First-principles data

At the GGA-PBE level, LaAsTe3 [P2_1/m, #11] shows a volume of 31.2 A^3/atom.
According to GGA-PBE, MgHgZn3Se5 [Cm] (on the lattice of MgHgZn3S5) has an avg. NN distance rNN of 2.396 Å and a mean bond length between the Se site and its 4 nearest neighbours of 2.431 Å.
At the MACE-MPA-0 (machine-learned potential) level, CoNiGeSi [P2_1/m, #11] (ε_biax = +2% in the (010) plane) shows a strain energy per atom of 3.842 meV atom⁻¹ and an average in-plane stress (σxx + σyy)/2 (tensile > 0) of 2.389 GPa.
According to GGA-PBEsol, SnGeSi10 [Cm, #8] has a volume of 21.3 A^3/atom.